First-principles data

cubic SnSe2O6 [Pa-3] | GGA-PBEsol | cell volume per atom 15.5 Å³/atom